Calculated properties

Compound	Case	Theory	Remark	Stable charge with the Fermi level at the VBM of amorphous ZrO2 [e]	Stable charge with the Fermi level at the CBM of amorphous ZrO2 [e]
O interstitial near the amorphous ZrO<sub>2</sub>/amorphous Al<sub>2</sub>O<sub>3</sub> interface	5.3 Å into the amorphous ZrO2 from interface 1, bonded to 3 Zr at charge +2, bonded to 3 Zr at charge -2	HISS	one site in one model; shallow levels aren't counted; the defect moves or rebonds away from this site; its depth differs with its charge	2	-2